{"compound": "N vacancy near the Si3N4/GaN interface, polar faces of GaN", "system": "3.7 Å deep in a-Si3N4 on N-face GaN (000-1), interface 2, 3 Si neighbours, Fermi level at the GaN valence-band maximum, chemical potential from the N2 molecule", "method": "r²SCAN", "remark": "one site in one model; not checked against measurements", "E^f (q = +1) [eV]": 0.95}
{"compound": "RhO(hfac) species adsorbed on a (100)-oriented rhodium surface", "system": "hfac: hexafluoroacetylacetonate", "method": "rev-vdW-DF2", "remark": "this method missed its lab check", "energy of formation from Rh(s), H2O(g), CH4(g), HF(g) and H2(g) [eV]": 8.83}
{"compound": "CHOH on Ru(10-15) precovered with 1.8 ethylbenzene molecules per nm²", "system": "1.69 nm² cell, PhEt: ethylbenzene", "method": "optB88-vdW//rev-vdW-DF2", "remark": "the same calculation in rev-vdW-DF2 missed its lab check on clean surfaces", "formation energy relative to CH4(g), H2O(g) and H2(g) [eV]": 0.85}
{"compound": "Pt(CH3C(O)CHC(CH2)O)(acac) adsorbed on Pt(111)", "system": "acac: acetylacetonate", "method": "RPBE//rev-vdW-DF2", "remark": "the same calculation in rev-vdW-DF2 missed its lab check", "ΔE_form (ref. Pt(s), CH4(g), H2O(g), H2(g)) [eV]": 14.76}
{"compound": "CCHCHCC on aluminum-terminated D0₂₃-structured ZrAl3(110)", "method": "rev-vdW-DF2", "remark": "this method missed its lab check", "formation energy with CH4(g) and H2(g) as reference states [eV]": 6.82}
{"compound": "BH2 adsorbed on Mo(110) precovered with 4.5 N(CH3)2 per nm²", "system": "1.12 nm² cell", "method": "r²SCAN+rVV10//rev-vdW-DF2", "remark": "the same calculation in rev-vdW-DF2 missed its lab check on clean surfaces; the layer rearranges into a higher form than its reference, and a lower one may exist", "formation energy with BH3(g) and H2(g) as reference states [eV]": -2.08, "change in adsorption energy relative to the clean surface (positive = weaker binding) [eV]": 0.58}
{"compound": "CH3O on the (111) surface of iridium precovered with 2.9 CH2CHCH2 species per nm²", "system": "lateral cell area: 1.03 nm²", "method": "optB88-vdW//rev-vdW-DF2", "remark": "the same calculation in rev-vdW-DF2 missed its lab check on clean surfaces", "formation energy relative to CH4(g), H2O(g) and H2(g) [eV]": 1.04, "change in adsorption energy relative to the clean surface (positive = weaker binding) [eV]": -0.03}
{"compound": "Sc(cyclo[CCHCHCHCH])CpCl adsorbed on Sc/Si-terminated ScSi(010) (axes c < a < b)", "method": "RPBE//rev-vdW-DF2", "remark": "the same calculation in rev-vdW-DF2 missed its lab check", "ΔE_form (ref. Sc(s), CH4(g), HCl(g), H2(g)) [eV]": 8.37}
{"compound": "vacant C site near the interface of SiO2 on 4H-SiC(11-20)", "system": "0.7 Å into the 4H-SiC from interface 1, at a site bonded to 4 Si, Fermi level at the VBM of 4H-SiC, against graphite", "method": "r²SCAN", "remark": "one site in one model; the defect moves or rebonds away from this site; includes a wider rearrangement of the stack; not checked against measurements", "E^f (q = 0) [eV]": 2.24}
{"compound": "adsorbed CH3C(CH3)NCH on Ni–Si-terminated NiSi(010) (lattice constants ordered b < a < c)", "method": "r²SCAN+rVV10//rev-vdW-DF2", "remark": "the same calculation in rev-vdW-DF2 missed its lab check", "formation energy relative to CH4(g), NH3(g) and H2(g) [eV]": 3.12}
{"compound": "atomic Si adsorbed on Co/Si-terminated CoSi(100) precovered with 13.7 Si per nm²", "system": "lateral cell area: 1.17 nm²", "method": "RPBE//rev-vdW-DF2", "remark": "the same calculation in rev-vdW-DF2 missed its lab check on clean surfaces; the surface itself rearranges", "formation energy with SiH4(g) and H2(g) as reference states [eV]": 0.22, "change in adsorption energy relative to the clean surface (positive = weaker binding) [eV]": 0.28}
{"compound": "interstitial O near the interface of amorphous HfO2 on amorphous InGaZn4O7", "system": "0.1 Å into the amorphous InGaZn4O7 from interface 2, bonded to 2 O at charge +2, bonded to 1 Ga + 1 Hf + 1 Zn at charge -2, Fermi level at the VBM of amorphous InGaZn4O7, against O2 molecules", "method": "HSE06", "remark": "one site in one model; not checked against measurements", "E^f (q = +2) [eV]": -1.38, "E^f (q = +1) [eV]": -0.98, "E^f (q = 0) [eV]": 0.74, "E^f (q = -1) [eV]": 3.06}
{"compound": "cyclo-C(CH2CH3)(SiI2)CHCHCHCH adsorbed on the Co/Si-terminated CoSi2(110) surface", "method": "optB88-vdW//rev-vdW-DF2", "remark": "the same calculation in rev-vdW-DF2 missed its lab check; some starts fell apart, so it may be short-lived", "E_form using CH4, SiH4, HI and H2 gases as references [eV]": 3.41}